TiCpN adsorbed on N/Ti-terminated TiN(100)
functional: rev-vdW-DF2
Bader charge on the adsorbate (net): -0.36 e
work function change upon adsorption at one adsorbate per 1.07 nm²: 0.50 eV
largest harmonic frequency of the adsorbed species: 3151 cm-1

Si(nPr)(OMe)3 adsorbed on bare Cu2O(111), molecularly adsorbed at 0.81 per nm²
functional: r2SCAN+rVV10
Bader charge on the adsorbate (net, positive for electron loss): 0.17 e
ΔE_vac on adsorption: -0.77 eV

AlMe2Cl adsorbed on θ-TaN(0001), with a full layer of NH in the places of the next N, molecularly adsorbed at 1.12 per nm²
functional: r2SCAN+rVV10
remark: an idealized termination
Bader charge on the adsorbate (net, positive for electron loss): 0.03 e
Φ(with adsorbate) − Φ(without adsorbate): 1.91 eV

atomic Br coadsorbed with 14.3 preadsorbed Si atoms per nm² on Mo(110), surface cell area 1.12 nm²
functional: rev-vdW-DF2
Bader charge on the adsorbate (net): -0.61 e
change in surface work function after adsorption: -0.05 eV
largest harmonic frequency of the adsorbed species: 184 cm-1

Co(CO)4 adsorbed on (100)-oriented, Co/Si-terminated CoSi after predeposition of 20.5 Co atoms per nm², surface cell area 1.17 nm²
functional: rev-vdW-DF2
remark: an adsorbed state may be short-lived; it may split as it lands
Bader charge on the adsorbate (net): -1.54 e
change in surface work function after adsorption: 0.62 eV
largest harmonic frequency of the adsorbed species: 2038 cm-1

CH2NH2 adsorbed on Si-terminated NiSi2(111)
functional: rev-vdW-DF2
Bader charge on the adsorbate (net): -0.47 e
work function change upon adsorption at one adsorbate per 1.15 nm²: 0.03 eV
largest harmonic frequency of the adsorbed species: 3418 cm-1

CH3CC adsorbed on Si-terminated Mo5Si3(110)
functional: rev-vdW-DF2
Bader charge on the adsorbate (net): -1.22 e
work function change upon adsorption at one adsorbate per 1.01 nm²: -0.40 eV
largest harmonic frequency of the adsorbed species: 3012 cm-1

CH2C/Al3Ta(110) (Al-terminated)
functional: rev-vdW-DF2
Bader charge on the adsorbate (net): -1.79 e
work function change upon adsorption at one adsorbate per 1.4 nm²: -0.02 eV
largest harmonic frequency of the adsorbed species: 2957 cm-1

Al(CH3) adsorbed on Al-terminated Al3Ti(110)
functional: rev-vdW-DF2
Bader charge on the adsorbate (net): -0.06 e
work function change upon adsorption at one adsorbate per 1.4 nm²: -0.13 eV
largest harmonic frequency of the adsorbed species: 3016 cm-1

Hf(OiPr)4 adsorbed on dried amorphous SiO2, with strained, exposed Si and 1.4 free OH per nm², molecularly adsorbed at 0.34 per nm²
functional: r2SCAN+rVV10
remark: one small patch, and a learned potential made the glass; the surface is metastable, as it has a lower form; at best metastable, as a reacted form is lower in r2SCAN+rVV10
Bader charge on the adsorbate (net, positive for electron loss): -0.01 e
ΔE_vac on adsorption: -0.93 eV

SiH4 adsorbed on Si-terminated tetragonal MoSi2(112) precovered with 4.0 N(CH3)2 per nm², 1.24 nm² cell
functional: rev-vdW-DF2
Bader charge on the adsorbate (net): 0.00 e
change in surface work function after adsorption: 0.03 eV
largest harmonic frequency of the adsorbed species: 2177 cm-1

Ru(chd)(CO)3 adsorbed on Ru(0001) precovered with 1.3 chd per nm², 1.59 nm² cell, chd: 1,3-cyclohexadiene
functional: rev-vdW-DF2
remark: the search may have missed a lower arrangement of the layer
Bader charge on the adsorbate (net): -1.64 e
change in surface work function after adsorption: -0.19 eV
largest harmonic frequency of the adsorbed species: 3096 cm-1